Calculated properties

CaIn₂As₂ (R3̄m), p-type conduction; HSE06+SOC; Seebeck coefficient at 600 K and a carrier concentration of 1e+18 cm⁻³ 400 uV/K; Seebeck coefficient at 600 K and a carrier concentration of 1e+19 cm⁻³ 219 uV/K; Seebeck coefficient at 600 K and a carrier concentration of 1e+20 cm⁻³ 77 uV/K
K₂Sn(NH₂)₆ (R3̄), p-type conduction; r2SCAN+SOC (remark: The holes are so heavy that they may hop rather than move in bands, which the calculation assumes); Seebeck coefficient at 600 K and a carrier concentration of 1e+18 cm⁻³ 816 uV/K; Seebeck coefficient at 600 K and a carrier concentration of 1e+19 cm⁻³ 617 uV/K; Seebeck coefficient at 600 K and a carrier concentration of 1e+20 cm⁻³ 419 uV/K; Seebeck coefficient at 600 K and a carrier concentration of 1e+21 cm⁻³ 217 uV/K